Simulation summary

At the r2SCAN level, Hf2PtN in Cmcm shows an abs. cross section per particle volume (small sphere in water, 400–700 nm) of 16 μm²/μm³ and an abs. cross section per particle volume (small sphere in water, 700–1350 nm) of 5.9 μm²/μm³.